DFT results

rev-vdW-DF2//r²SCAN+rVV10 run on initially bare ZrN(100) with 2.4 N per nm² removed and 3 F put in place of each, reaction N(surface) + 3/2 F2(g) → 3 F(surface) + 1/2 N2(g), 0.84 nm² surface cell (remark: not checked against measurements) finished: avg. reaction energy, zero to current coverage = -11.32 eV
RPBE//r²SCAN+rVV10 run on initially bare rutile SnO2(110), after replacing 1.6 O per nm² by S, reaction O(surface) + H2S(g) → S(surface) + H2O(g), 1.29 nm² surface cell (remark: not checked against measurements; sensitive to the slab's thickness) finished: avg. reaction energy, zero to current coverage = -0.51 eV, avg. reaction energy, initial coverage 0.8 nm⁻², final coverage as stated = -0.48 eV